{"formula": "La6BiAsO12", "sg": "No. 148", "xc": "HSE06 hybrid DFT", "calculated VBM–CBM gap [eV]": 3.35}
{"formula": "SrSnTeO6", "sg": "P312", "xc": "DFT (PBEsol)", "directionally averaged hole effective mass (harmonic mean) [m_0]": 4.044, "modulus of rigidity (Hill average) [GPa]": 45.30, "aggregate Young's modulus Y (VRH) [GPa]": 117.2, "elastic modulus C11 [GPa]": 214.4, "elastic modulus C12 [GPa]": 103.8}
{"formula": "Na2CdI4", "sg": "No. 65", "xc": "r2SCAN meta-GGA", "mass per unit volume [g cm⁻³]": 4.273, "mean nearest-neighbor separation [Å]": 3.078, "a [Å]": 9.179, "length of lattice vector b [Å]": 12.78, "unit cell dimension c [Å]": 4.412, "average I-site bond length (first coordination sphere) [Å]": 3.141}
{"formula": "GaAlNP", "sg": "No. 156", "case": "at p = 3 GPa", "xc": "MS-B86bl", "V/N [Å3/atom]": 15.4}